- tetragonal CuPt₆W (P4/mmm), Pd atom occupying a Pt lattice site (next to 4 Cu and 8 Pt), substituted fraction x = 1/24: PBEsol electronic DOS in a window of about ±0.4 eV centered on the Fermi energy 0.718 states/eV per atom
- TiAl3-type Pd3In (I4/mmm), Ni substituting for In, 1 in 8: r2SCAN+rVV10 electronic DOS in a window of about ±0.4 eV centered on the Fermi energy 0.643 states/eV per atom, spin polarization P close to the Fermi level -8.12 %, total spin magnetic moment of the cell 1.657 μB, largest atomic spin magnetic moment 1.278 μB